Within PBEsol, a substitutional Cl impurity at the Se site (site 1 of 3) in a sheet of In6S2Se3Te (x_Cl = 11.1%) (remark: doubtful) is found to have a work function of 3.93 eV.